Relaxed structures from a DFT study of the etch step (*NH)2(*O)SiF + HF(g) + NH3(g) → (*NH)2SiF2 + *OH + NH3(g) (HF breaking the Si-O back bond, with NH3 as the proton's relay) on amorphous Si2N2O with 1.7 NH2, 3.4 OH and 3.4 NH per nm²

They can include metastable forms, forms that only their symmetry keeps from distorting, and reference structures, such as a clean host or a free molecule. Many lattices were held, and may come from another functional. Learned potentials proposed many of the starting structures, and made any amorphous part.

A slab (2 F, 27 H, 39 N, 17 O and 35 Si atoms), relaxed in r2SCAN+rVV10 with the first 43 atoms held:
120
Lattice="10.922 0 0 0.0679 10.7905 0 0 0 27.5" pbc="T T F"
H 0.708 9.594 6
H 10.115 7.177 6.79
N 0.896 10.101 6.853
H 7.609 5.787 6.981
H 4.85 7.588 7.139
H 3.106 3.447 7.18
H 0.412 4.178 7.151
H 6.426 8.573 7.28
H 3.903 5.499 7.486
H 7.761 3.693 7.649
O 9.733 1.228 7.785
H 4.053 0.94 7.923
N 7.094 8.241 7.956
Si 10.594 10.637 7.956
N 2.712 3.195 8.079
Si 4.576 6.609 8.206
Si 7.427 6.565 8.23
Si 10.137 7.73 8.165
N 9.49 9.339 8.226
N 7.232 0.273 8.261
Si 1.631 9.395 8.302
H 3.095 9.39 8.338
N 7.762 3.069 8.437
Si 1.142 3.917 8.402
H 6.286 0.528 8.525
Si 8.35 1.501 8.583
N 0.922 7.84 8.628
Si 3.59 1.934 8.909
Si 7.85 9.495 8.861
N 6.018 6.035 9.082
N 8.939 6.819 9.06
N 0.775 10.541 9.269
N 3.588 7.161 9.469
O 0.424 2.97 9.571
N 1.164 5.246 9.554
Si 1.85 6.815 9.665
O 4.874 2.335 9.835
O 2.588 1.441 10.069
Si 8.107 3.356 10.133
N 8.503 1.684 10.305
N 9.365 4.446 10.44
Si 9.002 6.091 10.548
Si 0.161 4.258 10.594
Si 1.46 0.438 10.61
N 7.657 9.647 10.605
Si 6.164 5.465 10.73
N 6.688 3.827 10.954
Si 7.77 0.527 11.24
Si 3.832 7.169 11.188
Si 5.567 2.566 11.282
O 10.338 6.601 11.294
N 2.103 7.249 11.349
O 2.455 10.028 11.265
N 7.523 6.304 11.4
O 4.793 5.881 11.497
N 0.442 1.038 11.892
N 6.251 1.088 11.914
Si 1.805 8.776 12.064
N 0.136 9.101 12.066
O 4.393 8.357 12.152
O 4.612 3.363 12.311
N 0.412 4.015 12.329
Si 7.968 9.206 12.313
N 8.805 10.724 12.52
Si 10.423 7.638 12.554
Si 10.471 10.61 12.683
Si 0.832 2.412 12.885
Si 7.996 6.412 13.049
N 8.825 7.91 12.973
N 2.456 2.242 13.345
Si 5.91 0.17 13.388
N 6.627 9.335 13.388
Si 3.695 3.367 13.618
Si 10.732 5.07 13.718
N 0.358 6.739 13.712
N 2.312 8.672 13.716
Si 3.985 8.975 13.662
N 4.308 10.684 13.744
N 8.97 5.154 13.787
O 3.221 4.818 14.15
O 10.902 2.132 14.277
N 6.873 6.485 14.326
O 10.734 10.449 14.3
Si 3.248 1.13 14.428
O 6.648 1.031 14.573
Si 6.478 8.154 14.73
Si 1.366 7.685 14.777
N 4.405 2.411 14.87
O 6.864 3.712 15.016
N 4.789 8.248 14.978
N 0.62 4.551 15.147
Si 7.714 5.121 15.056
Si 0.31 0.852 15.259
Si 6.045 2.344 15.292
Si 2.23 5.037 15.445
H 4.286 7.467 15.399
N 2.015 0.673 15.512
H 0.367 3.639 15.5
H 10.763 9.079 15.577
N 2.353 6.692 15.784
O 0.515 8.477 15.922
O 7.391 8.543 16.01
H 2.284 10.777 16.231
H 7.637 9.465 16.267
O 10.502 0.912 16.675
F 2.75 4.21 16.696
N 8.124 5.416 16.669
H 4.695 9.715 16.675
H 9.552 0.606 16.784
H 2.145 6.909 16.754
H 8.409 6.366 16.879
F 8.083 0.148 16.987
H 7.208 1.17 17.025
N 6.308 1.877 16.994
H 8.693 4.752 17.177
H 5.551 1.202 17.275
N 4.814 10.314 17.498
H 6.372 2.63 17.671
H 5.564 9.874 18.028
H 3.971 10.229 18.058

A slab (1 F, 23 H, 38 N, 17 O and 35 Si atoms), relaxed in r2SCAN+rVV10 with the first 43 atoms held:
114
Lattice="10.922 0 0 0.0679 10.7905 0 0 0 27.5" pbc="T T F"
H 0.708 9.594 6
H 10.115 7.177 6.79
N 0.896 10.101 6.853
H 7.609 5.787 6.981
H 4.85 7.588 7.139
H 3.106 3.447 7.18
H 0.412 4.178 7.151
H 6.426 8.573 7.28
H 3.903 5.499 7.486
H 7.761 3.693 7.649
O 9.733 1.228 7.785
H 4.053 0.94 7.923
N 7.094 8.241 7.956
Si 10.594 10.637 7.956
N 2.712 3.195 8.079
Si 4.576 6.609 8.206
Si 7.427 6.565 8.23
Si 10.137 7.73 8.165
N 9.49 9.339 8.226
N 7.232 0.273 8.261
Si 1.631 9.395 8.302
H 3.095 9.39 8.338
N 7.762 3.069 8.437
Si 1.142 3.917 8.402
H 6.286 0.528 8.525
Si 8.35 1.501 8.583
N 0.922 7.84 8.628
Si 3.59 1.934 8.909
Si 7.85 9.495 8.861
N 6.018 6.035 9.082
N 8.939 6.819 9.06
N 0.775 10.541 9.269
N 3.588 7.161 9.469
O 0.424 2.97 9.571
N 1.164 5.246 9.554
Si 1.85 6.815 9.665
O 4.874 2.335 9.835
O 2.588 1.441 10.069
Si 8.107 3.356 10.133
N 8.503 1.684 10.305
N 9.365 4.446 10.44
Si 9.002 6.091 10.548
Si 0.161 4.258 10.594
Si 1.459 0.439 10.607
N 7.651 9.661 10.609
Si 6.164 5.467 10.73
N 6.687 3.829 10.954
Si 3.832 7.172 11.186
Si 7.764 0.541 11.259
Si 5.562 2.573 11.292
O 10.338 6.606 11.29
N 2.101 7.252 11.347
O 2.452 10.031 11.264
N 7.525 6.31 11.392
O 4.798 5.891 11.499
N 0.438 1.04 11.889
N 6.266 1.117 11.977
O 4.386 8.369 12.139
Si 1.806 8.779 12.062
N 0.135 9.108 12.073
O 4.578 3.383 12.279
N 0.422 4.021 12.322
Si 7.959 9.208 12.314
N 8.798 10.726 12.535
Si 10.425 7.64 12.55
Si 10.466 10.614 12.681
Si 0.84 2.42 12.868
Si 8.009 6.412 13.035
N 8.826 7.915 12.97
N 2.454 2.239 13.341
Si 5.914 0.17 13.445
N 6.623 9.324 13.394
Si 3.704 3.36 13.615
Si 10.739 5.072 13.709
N 0.363 6.74 13.704
N 2.306 8.675 13.714
Si 3.981 8.97 13.656
N 4.302 10.673 13.74
N 8.983 5.153 13.76
O 3.226 4.81 14.156
O 10.9 2.147 14.26
N 6.874 6.453 14.294
O 10.717 10.469 14.312
Si 3.256 1.126 14.414
O 6.615 0.941 14.725
Si 6.444 8.096 14.689
N 4.419 2.383 14.835
O 6.822 3.675 14.805
Si 1.369 7.68 14.772
N 4.775 8.207 14.948
Si 7.687 5.047 14.983
N 0.623 4.555 15.139
Si 0.341 0.877 15.226
Si 6.05 2.345 15.358
Si 2.234 5.034 15.446
H 4.249 7.464 15.405
N 2.022 0.662 15.508
H 0.345 3.668 15.531
H 10.775 9.089 15.522
N 2.351 6.69 15.782
O 0.504 8.482 15.902
O 7.391 8.492 15.97
H 7.442 9.439 16.137
H 2.286 10.727 16.191
H 9.557 1.062 16.647
N 8.064 5.223 16.619
O 10.518 0.995 16.66
F 2.743 4.206 16.7
H 2.163 6.916 16.755
H 8.543 6.06 16.92
N 6.395 2.263 17.031
H 8.326 4.418 17.169
H 6.057 1.457 17.539
H 6.203 3.096 17.573
